Within r2SCAN+rVV10, one K atom on free-standing monolayer h-BN with a four-atom hole (one N and its three neighbours) whose 6 rim atoms are replaced by O (where it lands) is found to have a Bader charge of K of 0.60 e, a Hirshfeld moment of K of 0.39 μB, a net spin moment of 1 μB, a shortest K-O distance of 2.76 Å and a shortest K-B distance of 3.15 Å.
interstitial K in amorphous WO₃ (charge q = +1, average of all cells) was studied in r2SCAN (remark: a learned potential made the glass), where its Bader charge of K (at the transition state of migration) equals 0.94 e, its net spin moment (at the transition state of migration) equals 0 μB, its distance from K to its nearest atom (at the transition state of migration) equals 2.60 Å and its strain energy of the glass (at the transition state of migration) equals 0.28 eV.
an interstitial K atom in organosilicate glass (SiCOH) with 25% CH₂ bridges (charge q = +1, average of all cells) was studied in r2SCAN (remark: the glass is a bond-switching model), where its Bader charge of K (at the start of migration) equals 0.90 e, its net spin moment (at the start of migration) equals 0 μB, its distance from K to its nearest atom (at the start of migration) equals 2.63 Å and its strain energy of the glass (at the start of migration) equals 0.28 eV.
Within r2SCAN, an extra K atom in amorphous Ga2O3 (charge +1, mean over cells) (remark: a learned potential made the glass) is found to have a Bader charge of K (at the start of migration) of 0.85 e, a net spin moment (at the start of migration) of 0 μB, a distance from K to its nearest atom (at the start of migration) of 2.54 Å and a strain energy of the glass (at the start of migration) of 0.45 eV.
Within r2SCAN, interstitial K in amorphous SrTiO₃ (charge q = +1, average of all cells) (remark: a learned potential made the glass) is found to have a Bader charge of K (at the transition state of migration) of 0.81 e, a net spin moment (at the transition state of migration) of 0 μB, a distance from K to its nearest atom (at the transition state of migration) of 2.33 Å and a strain energy of the glass (at the transition state of migration) of 1.75 eV.
interstitial K in a-SiCN:H with 21 at.% H (q = +1, average of the lowest-energy sites of the cells) was studied in r2SCAN (remark: the glass is a bond-switching model; the guest binds to a flaw of the glass in some cells), where its Bader charge of K equals 0.85 e and its net spin moment equals 0 μB.
one K atom on free-standing graphene with a four-atom hole (one C and its three neighbours) (where it lands) was studied in r2SCAN+rVV10, where its Bader charge of K equals 0.89 e, its Hirshfeld moment of K equals 0.00 μB, its net spin moment equals 0 μB and its shortest K-C distance equals 3.01 Å.
A C substitutional on Si complexed with K in an interstitial position in alpha-quartz silica (charge +1, atom: K with 8 O at 2.39 to 3.21 Å, 1 C at 2.95 Å and 3 Si at 3.02 to 3.05 Å, part of the defect) was studied in r2SCAN, where its Bader charge of K (ground state) equals 0.84 e.
Within r2SCAN, an extra K atom in amorphous SiO2 with one OH group to six Si (charge +1, mean over cells) (remark: the glass is a bond-switching model) is found to have a Bader charge of K (at the start of migration) of 0.91 e, a net spin moment (at the start of migration) of 0 μB, a distance from K to its nearest atom (at the start of migration) of 2.69 Å and a strain energy of the glass (at the start of migration) of 0.36 eV.